trigonal TiSn3SSe7 (space group P3m1, no. 156), (0001) biaxial strain, ε = -1.5% by r²SCAN+D3(BJ) → energy relative to the unstrained cell 5.113 meV/atom, mean in-plane stress, positive in tension -2.254 GPa
monoclinic Nb3VSe10 (space group Pm, no. 6), (001) biaxial strain, ε = +2% by r²SCAN+D3(BJ) → energy relative to the unstrained cell 5.865 meV/atom, mean in-plane stress, positive in tension 1.829 GPa
tetragonal La2CuIrAs2O2 (space group P-4m2, no. 115), (001) biaxial strain, ε = -4.5% by MACE-MPA-0 (machine-learned potential) → energy relative to the unstrained cell 29.29 meV/atom, mean in-plane stress, positive in tension -5.748 GPa
rhombohedral MgPbSSe (space group R3m, no. 160), under uniaxial strain of +2.4% in the [0001] direction, other dimensions fixed by PBEsol → energy relative to the unstrained cell 4.070 meV/atom, uniaxial stress, positive in tension 2.392 GPa
hexagonal NpAlGa (space group P6/mmm, no. 191), (0001) biaxial strain, ε = +2.4% by PET-OMat-S (machine-learned potential) → energy relative to the unstrained cell 9.892 meV/atom, mean in-plane stress, positive in tension 3.404 GPa
Mg2ZrTiO6 (space group R3), +2.4% biaxial strain in the (11-20) plane, other dimensions held by CHGNet 0.3.0 (machine-learned potential) → energy relative to the unstrained cell 11.54 meV/atom, mean in-plane stress, positive in tension 6.490 GPa
rhombohedral La6UO12 (space group R-3, no. 148), (0001) biaxial strain, ε = +1.5% by PBEsol → energy relative to the unstrained cell 5.411 meV/atom, mean in-plane stress, positive in tension 3.460 GPa
Mg4IrPtAl2 (space group P-6m2), +1% biaxial strain in the (0001) plane by HSE06 (remark: doubtful) → energy relative to the unstrained cell 2.488 meV/atom
InAlPSb (space group P21/m), +2% biaxial strain in the (001) plane by r2SCAN (remark: doubtful) → energy relative to the unstrained cell 4.386 meV/atom
CdHgSeTe (space group Pmm2), +2% biaxial strain in the (010) plane by Stillinger-Weber (force field) → energy relative to the unstrained cell 6.088 meV/atom, mean in-plane stress, positive in tension 1.549 GPa
Cd2ZnSSe2 (space group Cmc21), +2.4% uniaxial strain along [100] by Stillinger-Weber (force field) → energy relative to the unstrained cell 3.577 meV/atom, uniaxial stress, positive in tension 1.921 GPa
C14H14N4O6 (space group P-1), +2.4% uniaxial strain along [010], other dimensions held by rVV10 → energy relative to the unstrained cell 1.008 meV/atom, uniaxial stress, positive in tension 1.486 GPa
BaSbH (space group P1), -1.5% biaxial strain in the (010) plane by PBEsol (remark: doubtful) → energy relative to the unstrained cell 2.280 meV/atom
monoclinic ordered Sn0.5Ge0.5S0.5Se1.5 (space group P2_1/m, no. 11), (100) biaxial strain, ε = +1.5% by MACE-MPA-0+D3(BJ) (machine-learned potential) → energy relative to the unstrained cell 4.090 meV/atom, mean in-plane stress, positive in tension 1.825 GPa
MgScAl6 (space group P4/mmm), +1% biaxial strain in the (001) plane by r2SCAN (remark: doubtful) → energy relative to the unstrained cell 2.186 meV/atom
tetragonal Ca5Au4Mg (space group P4/mmm, no. 123), uniaxial strain ∥ [001]: +1.2% by SevenNet-0 (machine-learned potential) → energy relative to the unstrained cell 0.276 meV/atom, uniaxial stress, positive in tension 0.289 GPa
ε-TiO, (0001) biaxial strain, ε = -1.5% by r2SCAN (remark: doubtful) → energy relative to the unstrained cell 6.989 meV/atom
orthorhombic TiTaCo (space group Fmmm, no. 69), (010) plane strained biaxially by +4.5%, remaining dimensions unchanged by PET-MAD-S 1.6 (machine-learned potential) → energy relative to the unstrained cell 60.85 meV/atom, mean in-plane stress, positive in tension 13.54 GPa
tetragonal Sb2InSn (space group P4/mmm, no. 123), (001) plane strained biaxially by -3%, remaining dimensions unchanged by r2SCAN (remark: doubtful) → energy relative to the unstrained cell 27.56 meV/atom
rhombohedral Au6In5Bi (space group R32, no. 155), uniaxial strain ∥ [1-100]: +3% by PET-OMAD-S (machine-learned potential) → energy relative to the unstrained cell 1.409 meV/atom, uniaxial stress, positive in tension 0.575 GPa
monoclinic Cu2InGa4 (space group C2/m, no. 12), (100) biaxial strain, ε = +3% by SOGGA (remark: doubtful) → energy relative to the unstrained cell 7.038 meV/atom
epsilon-Ti2N, (110) biaxial strain, ε = +2.4% by GFN1-xTB (tight binding) → energy relative to the unstrained cell 8.521 meV/atom, mean in-plane stress, positive in tension 4.378 GPa
rhombohedral ordered Hg0.25Zn0.75S0.75Te0.25 (space group R3m, no. 160), (0001) biaxial strain, ε = +1.6% by Stillinger-Weber (force field) → energy relative to the unstrained cell 4.345 meV/atom, mean in-plane stress, positive in tension 1.965 GPa
tetragonal Bi2O2Se (space group I4/mmm, no. 139), shear strain of +2.25% between the [001] and [100] directions by LAK → energy relative to the unstrained cell -0.136 meV/atom, shear stress -0.065 GPa